First-principles data

optB88-vdW//rev-vdW-DF2 gives Al(dmap)I adsorbed on Al/Cu-terminated θ-CuAl2(101) (dmap: 1-dimethylamino-2-propoxide) (remark: the same calculation in rev-vdW-DF2 missed its lab check) an E_f relative to solid Al and gas-phase CH4, H2O, NH3, HI and H2 molecules of -0.03 eV.

r2SCAN meta-GGA predicts that B at a vacancy trap on the Si sublattice of VSi2 in P6222 (5 Si and 5 V around the boron atom) has a B Bader charge of -0.80 e and a B Bader volume of 11.1 Å³.